First-principles data

Formula, Symmetry, System, Method, Remark, Result, lab value
zircon-type LuPO₄, I4₁/amd, -, HSE06@PBE, -, calculated smallest direct gap 7.996 eV, band gap 8.3 eV
HfWSi, P3m1, -, vdW-DF2, -, lowest optical phonon at the zone centre (negative if imaginary) 99.80 cm⁻¹, -
Fe4Co, Fmmm, +4.5% shear strain between [100] and [010], DFT (PBEsol), -, density of states within about 0.2 eV of the Fermi level 0.976 states/eV per atom; spin polarisation near the Fermi level 4.23 %; largest spin moment on one atom 2.380 μB; energy relative to the unstrained cell 7.951 meV/atom; shear stress 5.388 GPa, -
Li₈CoO₆, P6₃cm, -, DFT (PBE), -, volume 9 Å³ per atom, -
Pb₃Si, R3m, -, optB86b-vdW, -, formation energy 0.4 eV per atom, -
marcasite FeTe2, Pnnm, -, DFT-LDA, -, density of states within about 0.2 eV of the Fermi level 0.118 states/eV per atom, -
SiSn, P-6m2, -, GFN1-xTB (tight binding), -, volume 27 Å³ per atom, -
InBAl2P4, Pmm2, -, DFT (r2SCAN), -, calculated band gap 0.9 eV, -
MoTaS3Se, P-6m2, on the lattice of MoReS3Se, PBE+D3(BJ), -, mean distance to the nearest neighbour 2.432 Å; mean distance from the Ta site to its 6 nearest neighbours 2.492 Å, -
GaB₂N₂P, P3m1, on the lattice of AlB2N2P, DFT (r2SCAN), -, hole mass (harmonic mean over directions) 0.368 m_e; shear modulus (Hill average) 136.3 GPa; Young's modulus (Hill average) 344.6 GPa; elastic constant C11 399.6 GPa; elastic constant C12 188.8 GPa, -
Zn₂SO, Cm, +3% shear strain between [001] and [100], DFT (PBEsol), -, mean distance to the nearest neighbour 2.063 Å; shortest distance from Zn to its first shell of neighbours 1.960 Å; longest distance from Zn to its first shell of neighbours 2.027 Å, -
NiO, R-3m, +3% biaxial strain in the (0001) plane, AM05+U, -, magnetic moment 0.0 μB per atom, -
Pt₃Zn₃In₂, Pmm2, -, DFT (PBEsol), -, formation energy -0.3 eV per atom, -
Ta₃W₃C₅, Cm, -, DFT (PBEsol), -, density of states within about 0.4 eV of the Fermi level 0.392 states/eV per atom, -
La₂RuAl₈, P4/mmm, -, r²SCAN+rVV10, doubtful: it includes the strain energy of another functional's geometry, formation energy -0.4 eV per atom, -
Zr₃Se₂S₄, P1̄, "+1% biaxial strain in the (001) plane, other dimensions held", TASK, -, hole mass (harmonic mean over directions) 0.867 m_e, -